Computed values

According to DFT (PBEsol), a neutral vacancy on the Ru sublattice (V<sub>Ru</sub>) in a sheet of ruthenium monosulfide (supercell of 36 atoms) has a DOS near E<sub>F</sub> (about ±0.4 eV) of 0.326 states/eV per atom.

At the HISS level, ZrNbMo2Cr4C4 (I4mm) shows a DOS near E<sub>F</sub> (about ±0.4 eV) of 0.427 states/eV per atom.

According to HSE06 hybrid DFT, a neutral Mg-on-Y antisite (Mg<sub>Y</sub>) in Y<sub>2</sub>LaMg<sub>9</sub> (C2/m, monoclinic) (supercell of 36 atoms) has a DOS near E<sub>F</sub> (about ±0.4 eV) of 0.619 states/eV per atom.

At the HSE06 hybrid DFT level, a neutral vacancy on the Pd sublattice (V<sub>Pd</sub>) in Pd<sub>2</sub>Sc<sub>3</sub>Ge<sub>4</sub> (C2/m, monoclinic) (supercell of 27 atoms) shows a DOS near E<sub>F</sub> (about ±0.4 eV) of 0.313 states/eV per atom.

According to HSE06 hybrid DFT, a substitutional Sn impurity at the Al site (Sn<sub>Al</sub>) (site 1 of 6) in Al<sub>6</sub>Cu<sub>3</sub>Rh (P3m1, trigonal) (sublattice concentration 1/18) has a DOS near E<sub>F</sub> (about ±0.4 eV) of 0.175 states/eV per atom.

At the HSE06 hybrid DFT level, FePt2Ni (P4/mmm) shows a DOS near E<sub>F</sub> (about ±0.4 eV) of 0.315 states/eV per atom, a spin polarisation of the electronic states near the Fermi level of -47.05 % and a maximum atom-resolved spin moment of 3.743 μB.

According to r2SCAN+D3(BJ), AlTi<sub>2</sub>O<sub>5</sub> (Cmcm, orthorhombic) has a DOS near E<sub>F</sub> (about ±0.4 eV) of 0.383 states/eV per atom.

According to r2SCAN meta-GGA, a substitutional Zn impurity at the Si site (Zn<sub>Si</sub>) in NiTaSi (R-3m, rhombohedral) (sublattice concentration 1/8) has a DOS near E<sub>F</sub> (about ±0.4 eV) of 0.539 states/eV per atom.

At the DFT (PBEsol) level, a neutral Fe vacancy (14-fold site) in Fe8Zn (I4/mmm) (27-atom cell) shows a DOS near E<sub>F</sub> (about ±0.4 eV) of 1.004 states/eV per atom, a spin polarisation of the electronic states near the Fermi level of 2.84 %, a total magnetic moment per cell of 50.18 μB and a maximum atom-resolved spin moment of 2.401 μB.

According to HSE06 hybrid DFT, a neutral native O interstitial (O<sub>i</sub>) in In<sub>2</sub>Y<sub>6</sub>O (Fm-3m, cubic) (supercell of 36 atoms) has a DOS near E<sub>F</sub> (about ±0.4 eV) of 0.709 states/eV per atom.

According to HSE06 hybrid DFT, Ti4Nb4Mo7Pb (Cmmm) (middle pair) has a DOS near E<sub>F</sub> (about ±0.4 eV) of 0.764 states/eV per atom.

At the HSE06 hybrid DFT level, a substitutional Hf impurity at the Mo site (Hf<sub>Mo</sub>) (8-fold site) in Cr<sub>7</sub>Mo<sub>6</sub> (R-3m, rhombohedral) (sublattice concentration 1/24) shows a DOS near E<sub>F</sub> (about ±0.4 eV) of 0.695 states/eV per atom.

At the LAK level, AuPd<sub>3</sub>Ca<sub>2</sub> (R-3m, rhombohedral) shows a DOS near E<sub>F</sub> (about ±0.4 eV) of 0.397 states/eV per atom.

According to DFT-LDA, a substitutional Sb impurity at the Sn site (Sb<sub>Sn</sub>) (site 5 of 7) in ordered Sn<sub>0.4375</sub>Ge<sub>0.375</sub>Si<sub>0.1875</sub> (P3m1, trigonal) (sublattice concentration 1/21) has a DOS near E<sub>F</sub> (about ±0.4 eV) of 0.198 states/eV per atom.

At the r2SCAN+rVV10 level, a neutral vacancy on the S sublattice (V<sub>S</sub>) (site 2 of 4) in Mo<sub>2</sub>WZrS<sub>8</sub> (P-6m2, hexagonal) (supercell of 36 atoms) shows a DOS near E<sub>F</sub> (about ±0.4 eV) of 0.155 states/eV per atom.

According to WC, a neutral native Pt interstitial (Pt<sub>i</sub>) in Pt<sub>4</sub>La<sub>3</sub>Ge<sub>4</sub> (Immm, orthorhombic) (supercell of 33 atoms) has a DOS near E<sub>F</sub> (about ±0.4 eV) of 0.581 states/eV per atom.